| crystal | case | theory | remark | ¹⁷O a_iso [MHz] | ¹⁷O hyperfine coupling Axx (smallest-magnitude principal value) [MHz] | ¹⁷O hyperfine tensor eigenvalue of second-largest magnitude [MHz] | largest-magnitude principal value of the ¹⁷O hyperfine tensor [MHz] |
|---|---|---|---|---|---|---|---|
| amorphous InGaZnO4 | O atom (neighbours Ga at 1.82 Å (which has 4 O), Zn at 1.97 Å (4 O), In at 2.12 Å (5 O); 4.28 Å from the defect) at an O vacancy holding one H (charge 0; as H on metal; the missing O was bonded to 1 In, 2 Ga and 1 Zn; nearest metals Ga at 1.8 Å, Zn at 2.1 Å, In at 2.3 Å, Ga at 2.4 Å and In at 3.3 Å) | HSE06 on r2SCAN geometries | not checked against measurements; a learned potential made the glass; it may ionize in a larger cell; this form is never the stable one in HSE06 | -63.2 | -53.1 | -53.4 | -83.0 |